| compound | symmetry | system | observed | functional | E_form [eV/atom] |
|---|---|---|---|---|---|
| NaCuZnTe2 | No. 156 | - | - | HSE06 | -0.61 |
| Ra2MgH2S2 | No. 115 | - | - | HSE06 | -1.20 |
| α-MgH2 | P42/mnm | - | formation enthalpy -17.2 kcal/mol (rutile, 298 K) | HSE06 | -0.22 |
| Sr5O4 | P4/nmm | - | - | r²SCAN+rVV10 | -2.64 |
| BiW2S4Cl2F | No. 1 | - | - | r2SCAN | -1.15 |
| TaPt5 | No. 65 | spin polarisation off | - | r2SCAN | -0.57 |
| Ta3VSb12O32 | No. 1 | - | - | r2SCAN | -1.91 |
| MgIn3As3Te | No. 160 | - | - | r²SCAN+rVV10 | -0.49 |
| Ag7BiC32N24 | No. 8 | - | - | r²SCAN+D4 | 0.53 |
| Sc5Hf6N12 | No. 12 | - | - | r2SCAN | -2.04 |
| NdTa26C27 | No. 225 | - | - | r2SCAN | -0.64 |
| CuVO4 | No. 15 | - | - | r²SCAN+U | -1.56 |
| SnIrO4 | No. 65 | - | - | r2SCAN | -1.31 |
| LaCo12B6 | No. 166 | - | - | r2SCAN | -0.24 |
| Ta9Si2B9 | No. 65 | - | - | r2SCAN | -0.73 |
| Mo17O24 | No. 148 | - | - | r²SCAN+U | -1.73 |
| LiBeAlSi3As6 | P21 | - | - | r2SCAN | -0.33 |
| BeAl15Hf7AsO40 | P1 | - | - | r²SCAN0 | -3.31 |
| Tl3W2O8 | No. 166 | - | - | r2SCAN | -1.72 |
| Sr2AlPN4 | No. 82 | - | - | HSE06 | -1.09 |
| Fe15In(CO3)16 | No. 2 | - | - | r²SCAN+U | -1.59 |
| Ru3Pt2 | No. 194 | - | - | r2SCAN | -0.01 |
| Sr19In2Sn19O40 | No. 5 | - | - | HSE06+D3 | -2.00 |
| Fe3GaSb | No. 187 | - | - | r2SCAN | -0.03 |